DFT results

Formula; Case; Theory; Remark; KIE (k_H/k_D) of the forward reaction at 125 °C; KIE (k_H/k_D) of the forward reaction at 400 °C
an O vacancy near the interface of HfSiO4 on Si(001); 7.1 Å into the amorphous HfSiO4 from interface 1, the upper (001) face of Si against HfSiO4, total charge +1, reaction: H in the O vacancy → the vacancy + H on a nearby anion; r²SCAN + harmonic transition-state theory; "one path at one site in one model; only H's modes are counted; no tunnelling; not checked against measurements"; 2.6; 1.9